- amorphous InGaZnO4, O atom (bonded to 1 Ga and 2 Zn; 2.76 Å from the defect) at interstitial H (charge -1; as a hydroxyl; nearest metals Zn at 2.5 Å, Ga at 2.7 Å, Zn at 2.7 Å, In at 2.8 Å and Zn at 2.8 Å): LAK on r2SCAN geometries (remark: such values missed their lab check; a learned potential made the glass; metals trap two of the electrons, and in HSE06 such forms are almost never as stable as charge +1; includes a lasting rearrangement of the glass) NQCC C_Q for ¹⁷O 5.54 MHz